DFT results

PBE run on CrB-type CaSi(001) surface, slab thickness = 5.8 Å finished: work function = 3.48 eV
r²SCAN run on SrNi2Ge2 (I4/mmm), (101) surface, 11.5 Å film finished: work function = 4.47 eV
r²SCAN run on In-Al compound In6Al, slab cut parallel to the (100) plane, about 12 Å thick, with tin in place of the outermost indium finished: work function = 4.09 eV
WC run on Co, slab cut parallel to the (0001) plane, about 14 Å thick, with rhodium in place of the outermost cobalt finished: work function = 5.42 eV
LDA run on Al-Cu compound AlCu (P-6m2), (11-20)-oriented surface, slab thickness = 4.1 Å finished: work function = 4.57 eV
PBEsol run on Ti7C2N5(100) surface (C2/m), slab thickness = 9.4 Å finished: work function = 3.09 eV
PBEsol run on Nb2CrCN2(001) surface (Immm), slab thickness = 9.2 Å finished: work function = 3.49 eV
PBEsol run on Y2Sc3N5 (yttrium scandium nitride) (Immm), (010)-oriented surface, slab thickness = 9.3 Å finished: work function = 3.10 eV
r²SCAN run on BiTaS4 (Cm), sheet, 3 layers (remark: doubtful: the cells may differ in a second way, such as a distortion that only some of them made, so their differences needn't come from the stated change) finished: work function = 6.33 eV
PBE run on β-Sn3N4(0001) surface (P6_3/m), slab thickness = 5.2 Å finished: work function = 5.68 eV
LDA run on Ag3O4 (silver oxide) (P2_1/c), (010)-oriented surface, slab thickness = 4.6 Å finished: work function = 6.72 eV
PBE run on W-Ni compound WNi (P4/mmm), (110)-oriented surface, slab thickness = 7.5 Å finished: work function = 4.40 eV
vdW-DF-C09 run on Cu2ZrP2 (copper zirconium phosphide) (P-3m1), (0001)-oriented surface, slab thickness = 18.2 Å finished: work function = 4.70 eV
PBE run on TiWC2 (titanium tungsten carbide) (R-3m), (11-20)-oriented surface, slab thickness = 9.1 Å finished: work function = 4.19 eV
RPBE run on B1 ScN(110) surface, slab thickness = 7.9 Å finished: work function = 2.96 eV
PBEsol run on W3GeSi5(100) surface (Fmm2), slab thickness = 6.8 Å finished: work function = 4.42 eV